Calculated properties

formula, symmetry, method, result
Cu2CdSnSe2S2, C2, Boltzmann equation in r²SCAN, "relative coherence contribution to the lattice thermal conductivity at 300 K (BTE, r2SCAN) 2.15 %; highest-to-lowest directional ratio of lattice thermal conductivity κ_l at 300 K obtained by solving the BTE with r2SCAN force constants 1.16; smallest eigenvalue of the κ_L tensor at 300 K (r2SCAN-BTE) 3.96 W m⁻¹ K⁻¹; mean relative phonon linewidth at 300 K (BTE, r2SCAN) 3.58 %; r2SCAN direction-averaged lattice thermal conductivity κ_L at 300 K 4.26 W m⁻¹ K⁻¹"
Cr₂SiO₄ (chromium(II) orthosilicate), Fddd, Boltzmann equation in r²SCAN, "relative coherence contribution to the lattice thermal conductivity at 300 K (BTE, r2SCAN) 2.70 %; mean phonon Γ/ω (r2SCAN, 300 K) 1.2 %"
CdSnSbP, Cc, Boltzmann equation in r²SCAN, "relative coherence contribution to the lattice thermal conductivity at 300 K (BTE, r2SCAN) 0.74 %; highest-to-lowest directional ratio of lattice thermal conductivity κ_l at 300 K obtained by solving the BTE with r2SCAN force constants 1.18; smallest eigenvalue of the κ_L tensor at 300 K (r2SCAN-BTE) 5.97 W m⁻¹ K⁻¹; mean relative phonon linewidth at 300 K (BTE, r2SCAN) 0.99 %; r2SCAN BTE lattice thermal conductivity at 300 K, averaged over x, y and z 6.43 W m⁻¹ K⁻¹"
CdGa4Sb4Se, R3m, Boltzmann equation in r²SCAN, "relative coherence contribution to the lattice thermal conductivity at 300 K (BTE, r2SCAN) 1.00 %; highest-to-lowest directional ratio of lattice thermal conductivity κ_l at 300 K obtained by solving the BTE with r2SCAN force constants 1.67; smallest eigenvalue of the κ_L tensor at 300 K (r2SCAN-BTE) 7.71 W m⁻¹ K⁻¹; mean relative phonon linewidth at 300 K (BTE, r2SCAN) 0.90 %; r2SCAN direction-averaged lattice thermal conductivity κ_L at 300 K 11.14 W m⁻¹ K⁻¹"
ScGeTe4, Cmc21, Boltzmann equation in r²SCAN+rVV10, "relative coherence contribution to the lattice thermal conductivity at 300 K (BTE, r2SCAN) 3.22 %; mean relative phonon linewidth at 300 K (BTE, r2SCAN) 1.68 %"
HfZrSeS5, Pm, Boltzmann equation in r²SCAN+rVV10, "relative coherence contribution to the lattice thermal conductivity at 300 K (BTE, r2SCAN) 1.22 %; r2SCAN+rVV10 anisotropy ratio (max/min) of the lattice thermal conductivity at 300 K 11.5; smallest eigenvalue of the κ_L tensor at 300 K (r2SCAN-BTE) 1.46 W m⁻¹ K⁻¹; mean relative phonon linewidth at 300 K (dispersion-corrected r2SCAN) 1.3 %; r2SCAN BTE lattice thermal conductivity at 300 K, averaged over x, y and z 8.98 W m⁻¹ K⁻¹"
stannite CuZn₂InSe₄, -, Boltzmann equation in r²SCAN, "relative coherence contribution to the lattice thermal conductivity at 300 K (BTE, r2SCAN) 2.00 %; highest-to-lowest directional ratio of lattice thermal conductivity κ_l at 300 K obtained by solving the BTE with r2SCAN force constants 1.00; smallest eigenvalue of the κ_L tensor at 300 K (r2SCAN-BTE) 8.23 W m⁻¹ K⁻¹; mean relative phonon linewidth at 300 K (BTE, r2SCAN) 1.80 %; r2SCAN BTE lattice thermal conductivity at 300 K, averaged over x, y and z 8.24 W m⁻¹ K⁻¹"
Sr4SeS3, C2/m, Boltzmann equation in r²SCAN+rVV10, "relative coherence contribution to the lattice thermal conductivity at 300 K (BTE, r2SCAN) 1.99 %; highest-to-lowest directional ratio of lattice thermal conductivity κ_l at 300 K obtained by solving the BTE with r2SCAN force constants 1.20; smallest eigenvalue of the κ_L tensor at 300 K (r2SCAN-BTE) 6.73 W m⁻¹ K⁻¹; mean relative phonon linewidth at 300 K (BTE, r2SCAN) 1.01 %; direction-averaged lattice thermal conductivity κ_L at 300 K from dispersion-corrected r2SCAN 7.5 W m⁻¹ K⁻¹"